Calculated properties

Within DFT-r2SCAN, the Sn2HgBi2(100) surface [#2] (film 8.8 angstroms in thickness) (remark: doubtful: it includes the strain energy of another functional's geometry) is found to have a surface energy of 0.3 J/m2.

Within PET-OMat-S (machine-learned potential), a substitutional Mn impurity at the Ni site (MnNi) (6-fold site) in BaCaNi4Ge2 [#187] (1 out of 16) is found to have a substitution energy of 0.7 eV.

Within OFR2, Lu2Sc2HfN4 [Cm] (remark: doubtful: it includes the strain energy of another functional's geometry) is found to have a formation energy of -1.8 eV/atom.

A substitutional Ag impurity at the Pd site (AgPd) in ZrPd2Au [#139] (1 out of 16) was studied in DFT-HSE06, where its substitution energy equals 1.4 eV.